{"compound": "Mn2LaNaO6", "space_group": "Pmma", "method": "r²SCAN+U", "ρ [g/cc]": 5.71, "E_hull (compound itself excluded from the hull) [meV/atom]": 37}